Computed values

## cubic BAs
PBE+D4 results
average electron effective mass: 0.30 m_e

## anti-CdCl2-type Cs2O, at 4.5 GPa
mBJ results
average electron effective mass: 0.55 m_e

## Rb4I3F (Pm-3m)
PBEsol results
average electron effective mass: 0.37 m_e

## GeSiC2 (R3m), +1.6% biaxial strain in the (0001) plane
GFN1-xTB (tight binding) results
average electron effective mass: 0.35 m_e

## T2-MgAl2C2, -1% uniaxial strain along [11-20]
PBEsol results
average electron effective mass: 0.36 m_e

## ScCl3 (Pm-3m)
PBEsol results
remark: doubtful
average electron effective mass: 0.75 m_e

## delta-HAlO2 (Pmn21), +3% biaxial strain in the (001) plane, other dimensions held
r2SCAN+rVV10 results
average electron effective mass: 0.38 m_e

## TiNiGe half-Heusler
AM05 results
average electron effective mass: 0.92 m_e

## InAl3Sb4 (R3m)
PBEsol results
remark: doubtful
average electron effective mass: 0.06 m_e

## CdS (Cmc21)
PBEsol results
average electron effective mass: 0.12 m_e
lab value: CdS (P63mc): electron mass 0.21 m_e (average weighted mass)

## PbNb2O6 (P-31m)
r2SCAN results
average electron effective mass: 1.07 m_e

## InAlSb2 (P3m1)
PBEsol results
average electron effective mass: 0.04 m_e